First-principles data

PBEsol+D3 predicts that a sheet of BiSbTe3 (space group R3m) (2 layers) has an EA of 4.53 eV.

HSE06 gives the (11-20) surface plane of SnCd<sub>4</sub>S<sub>4</sub>Se (space group R3m) (5.8 Å thin film) (remark: doubtful: the cell's symmetry or starting geometry may have kept it from a lower structure) a calculated minimum direct band gap of 0.319 eV.

SevenNet-l3i5+D3(BJ) (machine-learned potential) gives neutral v<sub>O</sub> (site 1 of 8) in ZnCdGeO<sub>4</sub> (space group Cm) (supercell size: 28 atoms, reference: pure elements) an E<sub>f</sub> of 3.74 eV.

HSE06 predicts that S<sub>O</sub> (site 1 of 2) in WMg<sub>3</sub>O<sub>6</sub> (space group R-3) (S doping level: 8.33%) has a calculated largest spacing between adjacent energy levels near the Fermi level of 3.753 eV and a calculated energy of the lowest unoccupied state relative to the highest occupied state of 3.753 eV.

HISS gives the (010) surface plane of Mg<sub>3</sub>S<sub>2</sub>Se (space group Immm) (7.9 Å thin film) a calculated minimum direct band gap of 3.861 eV.

r2SCAN+D4 predicts that In<sub>4</sub>Au<sub>3</sub>Sb<sub>2</sub> (space group P3m1) has a mean density of states in a window of roughly ±0.4 eV centred on E<sub>F</sub> of 0.328 states/eV per atom.

r2SCAN predicts that In<sub>Co</sub> in PtCoSr<sub>3</sub>O<sub>6</sub> (space group R-3c) (1 out of 4) has a total spin moment m<sub>s</sub> of the cell of 8 μB and a maximum local spin moment of 2.433 μB.

HSE06 predicts that a film with its surfaces parallel to the (100) planes of CdRb<sub>2</sub>F<sub>2</sub>Cl<sub>2</sub> (slab thickness of about 9 Å, indexed in the ordered cell, Cd atoms nearest the surface replaced with Hg) has a calculated minimum direct band gap of 5.109 eV.